Calculated properties

With r2SCAN, we obtain for ScUO4 [P4/mmm] a mass density of 8.24 g cm⁻³, an energy of cohesion of 7.12 eV atom⁻¹ and an electronic DOS g(EF) of 0.15 per eV per atom.

With r2SCAN, we obtain for SiO2: α-quartz with 3 Ge and 1 O added, and 3 Si removed, in charge state −2, structure ba752c an E − E_start of -1.35 eV.